{"compound": "Al3Lu", "space_group": "Pm-3m", "system": "Lu vacancy", "method": "r²SCAN", "remark": "not checked against measurements; a lower path may exist", "migration volume [Å³]": 15.1, "Vineyard attempt frequency [THz]": 420, "magnitude of the saddle's imaginary frequency [THz]": 2.2}
{"compound": "diamond cubic silicon", "space_group": "Fd3̄m, no. 227", "system": "Zrᵢ, total magnetic moment 3 μB for q = +1 and 2 μB for q = 0", "method": "HSE06", "remark": "the spin is unsure", "mass-weighted displacement ΔQ between the charge states (+1/0) [amu^½ Å]": 0.80, "largest displacement of an atom between the charge states (+1/0) [Å]": 0.04}
{"compound": "single adsorbed Ru atom on Ru(0001) surface-alloyed with Zr to 25% of the top layer", "method": "RPBE", "remark": "not checked against measurements; the added element's arrangement is assumed", "hopping diffusion barrier in the easiest direction [eV]": 1.155}
{"compound": "a C dangling bond (backed by three Si, a C adatom on the hollow site) near the interface of SiO2 on the polar faces of 4H-SiC (model 4)", "system": "0.5 Å into the amorphous SiO2 from interface 1, the Si face, (0001), of 4H-SiC against SiO2, total charge 0, reaction: C• + H2 → C-H + H", "method": "r²SCAN+rVV10", "remark": "one path at one site in one model; the released atom ends up bonded, not free; the same calculation in HSE06 missed its lab check", "forward barrier [eV]": 0.44, "reverse barrier [eV]": 2.64, "reaction energy (final less initial state) [eV]": -2.21}